Calculations on rhombohedral ordered In0.25Ga0.75Ni [R-3m] (uniaxial strain ∥ [11-20]: +3%) with r2SCAN yield a c of 20.78 Å, a ρ of 8.974 g cm⁻³, a mean distance to the closest neighbouring atom of 2.458 Å, a distance from gallium to the closest atom in its first coordination shell of 2.381 Å, a distance from Ga to its farthest first-shell neighbor of 2.579 Å and an average transverse strain of -1.185 %.
With PBEsol, we obtain for tetragonal Au4Ni3 [I4/mmm] (uniaxial strain ∥ [100]: +1.2%) a c of 24.15 Å, a ρ of 16.14 g cm⁻³, a mean distance to the closest neighbouring atom of 2.554 Å, a distance from gold to the closest atom in its first coordination shell of 2.621 Å, a distance from Au to its farthest first-shell neighbor of 2.917 Å and an average transverse strain of -0.568 %.
Calculations on WC-type MoC (uniaxial strain ∥ [1-100]: +1%) with r2SCAN yield a c of 2.814 Å, a ρ of 8.620 g cm⁻³, a mean distance to the closest neighbouring atom of 2.194 Å, a distance from carbon to the closest atom in its first coordination shell of 2.194 Å, a distance from C to its farthest first-shell neighbor of 2.202 Å and an average transverse strain of -0.200 %. As measured, unstrained MoC (WC type, P-6m2) has a = 2.898, c = 2.809 Å (298 K) and a density of 8.774 g/cm³ (298 K, theoretical, from lattice constants).
Calculations on Pb3Cd2S5 [I4/mmm] (+1.5% biaxial strain in the (100) plane) with HSE06 yield a c of 28.75 Å, a ρ of 6.764 g cm⁻³, a mean distance to the closest neighbouring atom of 2.732 Å, a distance from cadmium to the closest atom in its first coordination shell of 2.596 Å, a distance from Cd to its farthest first-shell neighbor of 2.933 Å and a strain component in the direction normal to (100) of -1.198 %.
Calculations on stannite-type HgCu2GeS4 (+2% isotropic strain within the (100) plane) with HSE06 yield a c of 10.81 Å, a ρ of 5.356 g cm⁻³, a mean distance to the closest neighbouring atom of 2.312 Å, a distance from mercury to the closest atom in its first coordination shell of 2.568 Å, a distance from Hg to its farthest first-shell neighbor of 2.568 Å and a strain component in the direction normal to (100) of -2.421 %. In the lab, unstrained HgCu2GeS4 (stannite, I-42m) shows a = 5.49, c = 10.55 Å (300 K) and a density of 5.53 g/cm³ (300 K, X-ray).
Calculations on Ni2GeSi [P4/nmm] (+3% biaxial strain in the (001) plane) with PBEsol yield a c of 9.341 Å, a ρ of 7.219 g cm⁻³, a mean distance to the closest neighbouring atom of 2.286 Å, a distance from germanium to the closest atom in its first coordination shell of 2.342 Å, a distance from Ge to its farthest first-shell neighbor of 2.797 Å and a strain component in the direction normal to (001) of -2.036 %.
Calculations on NiAs-type ScTe [P63/mmc] (-1.6% uniaxial strain along [11-20]) with r2SCAN (remark: doubtful) yield a c of 6.985 Å. Experiment gives unstrained ScTe (NiAs type, P63/mmc) a = 4.12, c = 6.748 Å.
With PBEsol, we obtain for rhombohedral TbNaSe2 [R-3m] (+1.5% isotropic strain within the (11-20) plane) a c of 20.94 Å, a ρ of 5.483 g cm⁻³, a mean distance to the closest neighbouring atom of 2.902 Å, a distance from selenium to the closest atom in its first coordination shell of 2.859 Å, a distance from Se to its farthest first-shell neighbor of 3.076 Å and a strain component in the direction normal to (11-20) of -0.776 %. In experiments on unstrained TbNaSe2 (NaFeO2 type, R-3m), a = 4.142, c = 20.8 Å.
With PBEsol, we obtain for Fe2Mo [P63/mmc] (+0.75% biaxial strain in the (11-20) plane) (remark: doubtful) a c of 7.692 Å, a ρ of 9.713 g cm⁻³, a mean distance to the closest neighbouring atom of 2.411 Å, a distance from iron to the closest atom in its first coordination shell of 2.239 Å, a distance from Fe to its farthest first-shell neighbor of 2.369 Å and a strain component in the direction normal to (11-20) of -0.525 %. When unstrained Fe2Mo (MgZn2 type, P63/mmc) is measured, a = 4.745, c = 7.734 Å (X-ray diffraction).
Calculations on tetragonal TaP [I41md] (-3% isotropic strain within the (100) plane) with r2SCAN yield a c of 11.08 Å, a ρ of 11.55 g cm⁻³, a mean distance to the closest neighbouring atom of 2.495 Å, a distance from phosphorus to the closest atom in its first coordination shell of 2.477 Å, a distance from P to its farthest first-shell neighbor of 2.516 Å and a strain component in the direction normal to (100) of 2.723 %. When unstrained TaP (I41md) is measured, the density is 11.143 g/cm³ (X-ray). When unstrained TaP (NbAs type, I41md) is measured, a = 3.319, c = 11.341 Å.
With r2SCAN, we obtain for tetragonal Al6ScMg [P4/mmm] (-1% isotropic strain within the (001) plane) (remark: doubtful: the k-mesh, or the interpolation on it, may be too coarse) a c of 4.113 Å, a distance from magnesium to the closest atom in its first coordination shell of 2.868 Å and a distance from Mg to its farthest first-shell neighbor of 2.882 Å.
Calculations on tetragonal Ni2UGe2 [I4/mmm] (+1% isotropic strain within the (100) plane) with PBEsol yield a c of 9.687 Å, a ρ of 10.72 g cm⁻³, a mean distance to the closest neighbouring atom of 2.482 Å, a distance from germanium to the closest atom in its first coordination shell of 2.331 Å, a distance from Ge to its farthest first-shell neighbor of 2.449 Å and a strain component in the direction normal to (100) of -1.229 %. Experiment gives unstrained Ni2UGe2 (ThCr2Si2 type, I4/mmm) a = 4.095, c = 9.478 Å.